compound & system & method & remark & isotropic ¹⁴N hfcc [MHz] & nitrogen-14 anisotropic hyperfine parameter (A∥ − a)/2 [MHz] & ¹⁴N quadrupole coupling constant e²qQ/h [MHz] & EFG asymmetry parameter η & spin density integrated over the atom's Voronoi cell [electrons] & s-orbital spin population in the atom's PAW sphere [electrons] \\
\hline
AlN & C substituting for N complexed with Li substituting for Al, charge 0, spin 1/2, about Cs symmetry, nucleus: N with 4 Al at 1.86 to 1.88 Å, 2.79 Å from the atom with the most spin, mean of 2 alike & DFT-HSE06 & this charge is never the stable one & 2.31 & 1.57 & 0.51 & 0.73 & 0.025 & 0.001 \\